Simulation summary

Calculations on LaCu2GeSi in I4mm with PBEsol yield an average volume per atom of 17.1 Å³ per atom.